{"compound": "orthorhombic GaNi3Sc2Si4", "space_group": "No. 72", "method": "r2SCAN", "net magnetization [μB per atom]": 0.00}
{"compound": "hexagonal Ca2Ni3Sn", "space_group": "No. 194", "method": "r2SCAN", "net magnetization [μB per atom]": 0.00}